Simulation summary

r2SCAN gives Hf3Zr2NbN6 (space group C2/m) a volume of 12 Å³/atom. r²SCAN shifted to the HSE06 gap gives B2 Mo1 O9 Pr2 (space group P-1) a refractive index at 589 nm (at 19° from c) of 1.90, a refractive index at 589 nm (at 34° from a) of 1.94 and a refractive index at 589 nm (at 31° from b) of 1.99. r²SCAN+rVV10 predicts that Ba1 La5 Te8 (space group I-4) has an energy of formation of -1.9 eV/atom. r²SCAN+rVV10 gives C14H10Cu2N6O (space group Pc) a hole mass (along b) of 5.1 m_e. r²SCAN+rVV10 gives LaBiTe (space group P4/nmm) a nearest neighbours (Bi–Bi) of 3.17 Å and a nearest neighbours (La–Te) of 3.28 Å. r2SCAN predicts that Au3 Ga1 Sb1 (space group P2_1/m) has an electrons per atom (filled shells, Sb 5s) of 1.8, a band centre from the Fermi level (filled shells, Sb 5s) of -9.49 eV, an electrons per atom (filled shells, Sb 5p) of 3.5 and a band centre from the Fermi level (filled shells, Sb 5p) of -3.27 eV. r2SCAN gives Al4 Ga4 Mg5 (space group I4/m) (remark: metallic, and in good metals electrons carry most of the heat) a bulk over shear modulus of 2.59, a longitudinal sound speed of 5.21 km/s, a transverse sound speed of 2.63 km/s, a mean sound speed of 2.95 km/s, a Debye temperature of 331 K and a minimum lattice thermal conductivity of 0.83 W/(m K). r2SCAN gives CsCmMo2O8 (space group Pccm) an energy above hull of 0.0 meV/atom, a cohesive energy of 5.79 eV/atom, a density of 5.76 g/cm³, a net moment of 0.00 μB per formula unit and a formation energy with spin-orbit coupling of -2.576 eV/atom. r2SCAN gives As1 Co5 Cr1 (space group P4/mmm) a mean Bader basin volume (Cr) of 9.8 Å³, a mean Bader basin volume (Co) of 11.6 Å³ and a mean Bader basin volume (As) of 15.9 Å³. r2SCAN predicts that Ba1 C1 Cu1 F2 O3 (space group P6_3/m) has an effective density of valence states at 300 K of 5.2e+20 per cm³, a distance to the next valence band of its spin of 0.00 eV and a distance to the valence top of the other spin of 0.48 eV. r2SCAN predicts that O24 P6 Sr1 Zr4 (space group R-3) has a mean Bader charge (Sr) of 1.74 e, a mean Bader charge (Zr) of 2.82 e, a mean Bader charge (P) of 3.91 e and a mean Bader charge (O) of -1.52 e. r2SCAN predicts that Al3 Ga1 Sc2 (space group Pmm2) has a shear modulus of 72.5 GPa, a Young's modulus of 172 GPa, a Poisson ratio of 0.18, a density of 3.71 g/cm³, a hydrostatic bulk modulus of 89.6 GPa and a universal anisotropy index of 0.20. r²SCAN+U+rVV10 predicts that Cl4 Co1 Cs1 K1 (space group P2_1/m) has a quadrupole coupling size (K) of 1.90 MHz, a highest NQR line (K) of 1.08 MHz, a field gradient Vzz (Co) of 0.80 ×10²¹ V/m², a field gradient's asymmetry (Co) of 0.50, a quadrupole coupling size (Co) of 8.13 MHz and a highest NQR line (Co) of 1.70 MHz. r2SCAN gives Ir2 Ti3 Zn1 (space group P-3m1) a unscreened plasma energy of free electrons of 4.06 eV, a least unscreened plasma energy over polarisations of 3.14 eV, a lowest plasmon of 15.15 eV, a plasmonic quality −ε1/ε2 at 633 nm of 0.10, a sunlight absorbed by an opaque piece of 42 % and a daylight through a 10 nm film of 27 %. r2SCAN gives Eu1 H1 I1 O1 (space group C2/m) a nearest neighbours (O–H) of 0.97 Å, a nearest neighbours (Eu–O) of 2.46 Å and a nearest neighbours (H–I) of 3.07 Å. r2SCAN gives H2 O4 P1 Tl1 (space group P-1) an energy of formation of -1.7 eV/atom.